When one Ni atom on a free-standing 1H-MoS2 sheet missing one complete MoS_6 trigonal prism is calculated with HSE06+rVV10 on r2SCAN+rVV10 geometries (remark: the same calculation in r2SCAN+rVV10 missed its lab check; the empty opening is metastable), the maximum binding energy over all sites, relative to the free atom (positive = bound) is 4.86 eV and the energy change from an adatom on the pristine sheet to the most stable site is -2.55 eV.

We ran RPBE on r2SCAN+rVV10 geometries on a lone palladium (Pd) atom on free-standing monolayer h-BN with an isolated B vacancy, lattice stretched 4% in both in-plane directions (remark: the same calculation in r2SCAN+rVV10 missed its lab check) and found that its maximum binding energy over all sites, relative to the free atom (positive = bound) is 4.98 eV, its transition-state energy for penetration relative to the free atom is -3.82 eV, its energy change from an adatom on the pristine sheet to the most stable site is -4.30 eV and its saddle-point energy for permeation through the sheet, relative to an adatom on the pristine sheet is -3.15 eV.

When the Si-H pair (Si on Al's site and interstitial H) in Al (Fm-3m) (108-site supercell, 4.36 Å apart, sharing 1 host neighbour, H beside 4 Al) is calculated with RPBE on rescaled r2SCAN geometries (remark: not checked against measurements; takes r2SCAN's k-mesh correction, which is too large for this functional), the binding energy (positive for attraction) is 0.003 eV.

We ran PBEsol on rescaled r2SCAN geometries on interstitial O paired with Ti substituting for Mo in molybdenum (Im-3m) (108-site cell, d_pair = 1.87 Å, 4 host neighbors in common, CN(O–Mo) = 5) (remark: not checked against measurements) and found that its binding energy (positive for attraction) is 0.819 eV.

When lone strontium adatom on suspended monolayer 1H-MoS2 with one Mo and three of its coordinating S atoms missing, cut from the upper surface is calculated with RPBE on r2SCAN+rVV10 geometries (remark: the same calculation in r2SCAN+rVV10 missed its lab check), the maximum binding energy over all sites, relative to the free atom (positive = bound) is 3.36 eV, the transition-state energy for penetration relative to the free atom is -1.19 eV, the energy change from an adatom on the pristine sheet to the most stable site is -2.82 eV and the saddle-point energy for permeation through the sheet, relative to an adatom on the pristine sheet is -0.64 eV.

When the Al-Al pair (Al on Cu's site) in Cu (Fm-3m) (108-site supercell, 2.70 Å apart, on lattice sites 2.53 Å apart, sharing 4 host neighbours) is calculated with PBEsol on rescaled r2SCAN geometries (remark: the same calculation in r2SCAN missed its lab check on indium's pairs in Cu and Ag), the binding energy (positive for attraction) is -0.191 eV.

When one Cl atom on free-standing monolayer h-BN with a divacancy is calculated with RPBE-D3(0) on r2SCAN+rVV10 geometries (remark: barely checked against measurements), the atomic binding energy at the strongest binding site (free-atom reference, exothermic positive) is 3.76 eV, the energy relative to ½ Cl2 (at its deepest site) is -2.46 eV and the energy relative to an adatom on the pristine sheet (at its deepest site) is -3.15 eV.

We ran rev-vdW-DF2 on r2SCAN+rVV10 geometries on one Al atom on free-standing monolayer 1H-MoS2 with O in place of both S atoms of one column (remark: the same calculation in r2SCAN+rVV10 missed its lab check) and found that its maximum binding energy over all sites, relative to the free atom (positive = bound) is 2.19 eV, its transition-state energy for penetration relative to the free atom is 1.73 eV, its energy change from an adatom on the pristine sheet to the most stable site is -0.70 eV and its saddle-point energy for permeation through the sheet, relative to an adatom on the pristine sheet is 3.23 eV.

When one Hf atom on a substrate-free 1H-MoS2 single layer with an isolated S vacancy in the upper atomic plane of S is calculated with rev-vdW-DF2 on r2SCAN+rVV10 geometries (remark: the same calculation in r2SCAN+rVV10 missed its lab check), the maximum binding energy over all sites, relative to the free atom (positive = bound) is 6.61 eV, the transition-state energy for penetration relative to the free atom is -1.62 eV, the energy change from an adatom on the pristine sheet to the most stable site is -3.99 eV and the saddle-point energy for permeation through the sheet, relative to an adatom on the pristine sheet is 1.00 eV.

When one Sn atom on free-standing graphene with a four-atom hole (one C and its three neighbours) is calculated with RPBE on r2SCAN+rVV10 geometries (remark: the same calculation in r2SCAN+rVV10 missed its lab check), the maximum binding energy over all sites, relative to the free atom (positive = bound) is 1.24 eV and the energy change from an adatom on the pristine sheet to the most stable site is -1.27 eV.

We ran HSE06+rVV10 on r2SCAN+rVV10 geometries on a lone Zr atom on free-standing graphene with a N–O alternately co-doped double vacancy (4 rim atoms substituted) (remark: the same calculation in r2SCAN+rVV10 missed its lab check) and found that its maximum binding energy over all sites, relative to the free atom (positive = bound) is 7.57 eV, its transition-state energy for penetration relative to the free atom is -4.51 eV, its energy change from an adatom on the pristine sheet to the most stable site is -5.56 eV and its saddle-point energy for permeation through the sheet, relative to an adatom on the pristine sheet is -2.51 eV.

We ran RPBE on r2SCAN+rVV10 geometries on Zn adatom on a free-standing 1T-TiS2 monolayer with a nearest-neighbour S divacancy across the layer, one vacancy in the top and one in the bottom face (remark: the same calculation in r2SCAN+rVV10 missed its lab check; the empty opening is metastable) and found that its maximum binding energy over all sites, relative to the free atom (positive = bound) is 0.24 eV, its transition-state energy for penetration relative to the free atom is 0.78 eV, its energy change from an adatom on the pristine sheet to the most stable site is 0.00 eV and its saddle-point energy for permeation through the sheet, relative to an adatom on the pristine sheet is 1.02 eV.

We ran HSE06+rVV10 on r2SCAN+rVV10 geometries on an isolated Re atom on suspended single-layer h-BN with a V_B defect whose 3 nearest-neighbour atoms are replaced by O (remark: the same calculation in r2SCAN+rVV10 missed its lab check; a second code binds it more weakly) and found that its maximum binding energy over all sites, relative to the free atom (positive = bound) is 0.11 eV.

We ran rev-vdW-DF2 on single Nb atom on unsupported 1H-phase TaS2 monolayer with one Ta atom removed (remark: the same calculation in r2SCAN+rVV10 missed its lab check) and found that its maximum binding energy over all sites, relative to the free atom (positive = bound) is 12.80 eV, its E_f at the lowest-energy site (μ_Nb = bulk Nb) is -5.46 eV and its energy change from an adatom on the pristine sheet to the most stable site is -5.92 eV.

We ran r2SCAN+rVV10 on rev-vdW-DF2 geometries on single Cu atom on freestanding 1H-phase NbS2 monolayer with two S vacancies on opposite faces at nearest sites (remark: this method missed its lab check; noisy, as this method makes the sheet falsely magnetic) and found that its maximum binding energy over all sites, relative to the free atom (positive = bound) is 3.83 eV, its transition-state energy for penetration relative to the free atom is -2.55 eV, its energy change from an adatom on the pristine sheet to the most stable site is -0.37 eV and its saddle-point energy for permeation through the sheet, relative to an adatom on the pristine sheet is 0.90 eV.

We ran r2SCAN+rVV10 on one Zn atom on free-standing monolayer h-BN with a single B vacancy (remark: this method missed its lab check) and found that its maximum binding energy over all sites, relative to the free atom (positive = bound) is 4.88 eV, its transition-state energy for penetration relative to the free atom is -4.28 eV, its E_f at the lowest-energy site (μ_Zn = bulk Zn) is -3.19 eV, its formation energy of the pass-through transition state, referenced to bulk Zn is -2.60 eV, its energy change from an adatom on the pristine sheet to the most stable site is -4.74 eV and its saddle-point energy for permeation through the sheet, relative to an adatom on the pristine sheet is -4.14 eV.